Simulation summary

Ti₃CN₂ (0 1 0) surface (space group Immm)
functional: r2SCAN
surface energy per unit area: 1.60 J m⁻²

τ-MnAl (space group P4/mmm), (201) surface
functional: r2SCAN
surface energy per unit area: 1.79 J m⁻²

Ti4NiC2 (space group Cmcm), (130) surface, no spin
functional: r2SCAN
surface energy per unit area: 2.11 J m⁻²

Sc3ZrO (space group Cm), (20-1) surface
functional: r2SCAN
surface energy per unit area: 1.46 J m⁻²